Calculated properties

Within r2SCAN+rVV10, C10H10Cl2 (space group P2_1) is found to have a hole mass (along a) of 3.1 m_e and a hole mass (along b) of 3.3 m_e. Within r2SCAN+U, NpK2O2Br4 (space group C2/m) is found to have a net moment of 0.00 μB/atom. ScRb2IO6 (space group R-3m) was studied in HSE, where its calculated band gap equals 3.70 eV. Within r2SCAN+rVV10 shifted to the HSE06 gap, RaS (space group Fm-3m) is found to have an onset of direct absorption at 10 per μm of 3.79 eV, a direct absorption at 589 nm of 0.00 per μm and an efficiency of an ideal solar cell 0.5 μm thick by direct absorption of 2.2 %. ZnCuCa2 (space group Amm2) was studied in r²SCAN, where its elastic constant (C44) equals 21.0 GPa, its elastic constant (C55) equals 18.9 GPa and its elastic constant (C66) equals 19.2 GPa. CaPd2Al2 (space group P4/nmm) was studied in r²SCAN, where its resistivity times mean free path along worst axis equals 19.0 ×10⁻¹⁶ Ω m². 119Sn Mössbauer spectroscopy of BiSnAu2Ba (space group P2_1/m) was studied in r2SCAN+rVV10, where its isomer shift against CaSnO3 or SnO2 (Sn) equals 1.89 mm/s, its quadrupole splitting (Sn) equals -0.11 mm/s, its field gradient Vzz (Sn) equals 1.15 ×10²¹ V/m² and its field gradient's asymmetry (Sn) equals 0.90. Rh3Zr5 (space group P6_3/mcm) was studied in r²SCAN, where its states at the Fermi level equals 0.84 per eV per atom. Within r²SCAN, GaAu5 (space group Cmmm) is found to have an electrons per atom (filled shells, Au 5d) of 9.7, a band centre from the Fermi level (filled shells, Au 5d) of -4.62 eV, an electrons per atom (filled shells, Ga 4s) of 1.5, a band centre from the Fermi level (filled shells, Ga 4s) of -6.48 eV, an electrons per atom (filled shells, Ga 4p) of 2.4 and a band centre from the Fermi level (filled shells, Ga 4p) of -4.52 eV. Within r²SCAN, TiZr2Sc3N6 (space group C2/m) is found to have a shear modulus of 177 GPa, a Young's modulus of 425 GPa, a Poisson ratio of 0.20, a density of 5.51 g/cm³, a hydrostatic bulk modulus of 239 GPa and a universal anisotropy index of 0.01. Within r2SCAN+U, NiBi2CaO6 (space group P2_1/c) is found to have a field gradient Vzz (Ca) of -3.53 ×10²¹ V/m², a field gradient's asymmetry (Ca) of 0.65, a quadrupole coupling size (Ca) of 3.48 MHz, a highest NQR line (Ca) of 0.712 MHz, a field gradient Vzz (Bi) of -30.6 ×10²¹ V/m² and a field gradient's asymmetry (Bi) of 0.51. Within r²SCAN, Pt2CoV (space group P4/mmm) is found to have an interband ε2 (0.5 eV) of 46, an interband ε2 (0.75 eV) of 32, an interband ε2 (1 eV) of 26, an interband ε2 (1.25 eV) of 27, an interband ε2 (1.5 eV) of 39 and an interband ε2 (2 eV) of 47. NiSe2O6 (space group P2_1/c) was studied in r2SCAN+U, where its net moment equals 0.00 μB/atom. Mn2CuO6 (space group P-31m) was studied in r2SCAN+U, where its colour CIELAB (L*) equals 62, its colour CIELAB (a*) equals -2, its colour CIELAB (b*) equals 4 and its colour CIELAB (C*) equals 4. Within r²SCAN, AuBaSi (space group P2_13) is found to have a wavelength (dip in reflectance) of 480 nm and a reflectance (dip in reflectance) of 37 %. HfPu2NiS5 (space group Cmc2_1) was studied in r²SCAN, where its states at Fermi level with spin-orbit coupling equals 0.22 per eV per atom.